{"formula": "SnGeSb2Te5", "sg": "R3m, rhombohedral", "xc": "rVV10", "lowest optical phonon at the zone centre (negative if imaginary) [cm⁻¹]": 23.27}
{"formula": "Mn3Fe2RuNi3Ga3", "sg": "Imm2", "xc": "r2SCAN+rVV10", "density of states within about 0.4 eV of the Fermi level [states/eV per atom]": 0.552, "spin polarisation near the Fermi level [%]": 54.30, "largest spin moment on one atom [μB]": 3.256, "energy of mixing from MnRuNiGa and MnFeNiGa in the F-43m structure [meV/atom]": -3.047}